When Cu substituting for Zn in La6CoZn2 in P-62m (1 in 6) is calculated with r2SCAN meta-GGA, the density of states within about 0.4 eV of the Fermi energy is 1.135 states/eV per atom. When a neutral Sr vacancy in SrPdAg4 in F-43m (24-atom cell) is calculated with r2SCAN meta-GGA, the average outward breathing displacement of the defect's nearest neighbours is 0.018 Å and the maximum host-atom displacement is 0.227 Å. When orthorhombic SrMn2Si2 in Fmmm is calculated with HSE06 hybrid DFT, the density of states within about 0.4 eV of the Fermi energy is 0.300 states/eV per atom, the spin polarization near the Fermi level is -25.23 % and the largest on-site spin moment is 4.287 μB. When the tetragonal Ti4CoCu3 (100) surface in I4mm (slab thickness = 8.6 Å) is calculated with HSE06 hybrid DFT, the WF is 4.2 eV.